Calculated properties

[PBEsol+D3] K4H2ClBr (P2/m), +1.5% biaxial strain in the (001) plane: volume = 28 Å³/atom